First-principles data

## Al<sub>2</sub>In<sub>2</sub>PAs<sub>2</sub>Sb [Pmm2]
DFT (PBE) results
volume: 27 Å³/atom